GGA-PBE gives fergusonite YNbO4 (remark: doubtful: it includes the strain energy of another functional's geometry) an energy relative to the P2/c structure of -4.86 meV/atom.
GGA-PBE predicts that SnGe (space group No. 194) (remark: doubtful) has an energy relative to the P2/c structure of 38.02 meV/atom.
LAK gives SiSn (space group No. 221) (remark: doubtful: it includes the strain energy of another functional's geometry) an energy relative to the P2/c structure of 321.0 meV/atom.
GGA-PBE gives M'-YTaO4 (space group No. 13) (initial space group Pc) (remark: doubtful: it includes the strain energy of another functional's geometry) an energy relative to the P2/c structure of -0.01 meV/atom.